| Compound | System | Functional | Remark | Result |
|---|---|---|---|---|
| one Ar atom on free-standing monolayer h-BN with a six-atom hole (one ring) whose 6 rim atoms each carry one H | - | RPBE-D3(0) on r2SCAN+rVV10 geometries | r2SCAN+rVV10 missed its lab check on the few such cases measured | E<sub>ad</sub> at the equilibrium physisorption distance (negative means bound) -0.097 eV |
| the reaction MoO2I2* + B* → MoO2I* + BI* on Mo(321) | - | harmonic transition-state theory on r2SCAN+rVV10//rev-vdW-DF2 | the same calculation in rev-vdW-DF2 missed its lab check on barriers; only an estimate, as no saddle converged | log10 of the forward rate constant in s⁻¹ at 200 °C, per site at unit coverages -2.6; log10 of the forward rate constant in s⁻¹ at 300 °C, per site at unit coverages 0.2; log10 of the forward rate constant in s⁻¹ at 400 °C, per site at unit coverages 2.2 |
| [CeF(OH)(H<sub>2</sub>O)<sub>6</sub>]2+ (solvent: water) | tetragonal antiprism in the singlet state | B3LYP-D4/C-PCM with no outer waters | - | bond distance d(O–H) for the H with the most positive atomic charge 0.971 Å; E<sub>ZPE</sub> 410.3 kJ mol⁻¹; number of atoms coordinated to Ce 8 |
| β-ZrF<sub>4</sub> (100) facet | ligand transfer F* + AlCl2(CH3) → Cl* + AlFCl(CH3), which hands Cl to a top Zr atom (originally bonded to 6 F), 1.54 nm² slab cell | r2SCAN+rVV10 | - | length of the newly formed Cl-Zr bond in the product 2.32 Å |
| surface reaction Al(N(CH<sub>3</sub>)<sub>2</sub>)(acac)(ads) → Al(N(CH<sub>3</sub>)<sub>2</sub>)(ads) + acac(ads) on IrAl(110) with Al/Ir termination | acac: acetylacetonate | rev-vdW-DF2 | this method missed its lab check; the saddle has no imaginary mode on a rigid slab; the surface itself rearranges; a much lower path may exist; DFT didn't follow the whole path | activation barrier relative to the adsorbed reactant 1.64 eV |
| gas-phase oxidative addition Ru(PhEt) + HI → RuH(PhEt)I | PhEt: ethylbenzene | ωB97X-D3(BJ) | - | I···H separation in the product after cleavage of this bond 2.92 Å; residual I···H Mayer bond order in the product after cleavage of that bond 0.02; r(Ru–I) for the bond formed in the product 2.57 Å; Ru–I Mayer bond order in the product (new bond) 0.98; r(Ru–H) for the bond formed in the product 1.60 Å; Ru–H Mayer bond order in the product (new bond) 0.91 |
| clean m-ZrO<sub>2</sub>(-111) | O atom (in C5H7O2; bonded to C, and to Zr of the surface; one of 2 alike) of reacted acetylacetone (enol) (split into C5H7O2 (on Zr) and H (on O)), at a coverage of 0.75/nm² | PBEsol ΔSCF on r2SCAN+rVV10 geometries | its lab check passed, but had no case like this; other products may be lower | BE(O 1s) relative to E<sub>vac</sub> of the surface prior to adsorption (single-line experimental calibration) 536.66 eV; ΔBE(O 1s) vs. the substrate peak 1.32 eV |
| m-hafnia | H<sub>i</sub>–F<sub>O</sub> center, charge -2, at a 4-fold site of O, C1 symmetry, atom: the defect's F, with 3 Hf, 1 H and 5 O as neighbours | r²SCAN | - | maximum eigenvalue of the atom's 3×3 on-site Hessian block (all other atoms frozen) 16.6 eV/Å²; intermediate principal value of the onsite force-constant tensor Φ<sub>ii</sub> (all other atoms clamped) 8.62 eV/Å²; lowest eigenvalue of the single-atom Hessian (all other atoms frozen) 5.11 eV/Å² |
| adsorbate-free W (110) facet | C atom (bonded to 3 H and C, and to W of the surface; one of 2 alike) of intact adsorbed acetylacetone (enol), at a coverage of 0.88/nm² | PBEsol ΔSCF on r2SCAN+rVV10 geometries | its lab check passed, but had no case like this | C 1s BE (vs. E<sub>F</sub>, one-point calibration to experiment) 284.97 eV |
| interstitial H in amorphous In-Ga-Zn oxide (In:Ga:Zn = 1:3:2) | 168-atom sample no. 7 | HISS + transition-state theory with r2SCAN prefactors | a learned potential made the glass; the activation energy is too high, to judge by measurements | log10 of the effective defect diffusivity in cm²/s at 100 °C, Fermi level at the conduction band minimum, including trapping at charge -1 -19.4; log10 of the effective defect diffusivity in cm²/s at 200 °C, Fermi level at the conduction band minimum, including trapping at charge -1 -15.7; log10 of the effective defect diffusivity in cm²/s at 300 °C, Fermi level at the conduction band minimum, including trapping at charge -1 -13.3; log10 of the effective defect diffusivity in cm²/s at 400 °C, Fermi level at the conduction band minimum, including trapping at charge -1 -11.6 |
| amorphous indium gallium zinc oxide with an atomic ratio of In:Ga:Zn = 2:1:2 | Zn atom (bonded to 5 O; 3.14 Å from the defect) at interstitial H (charge -1; as a hydroxyl; nearest metals Zn at 2.5 Å, In at 2.7 Å, Ga at 2.7 Å, Ga at 2.9 Å and Ga at 3.0 Å) | r²SCAN | not checked against measurements; a learned potential made the glass; it may ionize in a larger cell; metals trap two of the electrons, and in HSE06 such forms are almost never as stable as charge +1; includes a lasting rearrangement of the glass; without the cell's charged background, about 0.2 eV higher per unit of positive charge; with the core hole its sign may differ | Zn 1s XPS binding energy shift (initial-state approximation) referenced to the mean of all Zn sites in the defect-free film 0.40 eV; defect-induced initial-state shift in the Zn 1s binding energy of the same atom 0.09 eV |
| e + LaI<sub>2</sub>(OH) → OH + LaI<sub>2</sub>+ + 2e (dissociative ionization, gas phase) | - | CCSD(T)//ωB97X-D3(BJ) | not checked against measurements | minimum energy thermochemically required for the reaction at 0 K 11.53 eV |